DFT results

FeAu(CO$_{3}$)$_{2}$ [P$\bar{1}$] / r2SCANh / magnetic moment 0.00 μB per atom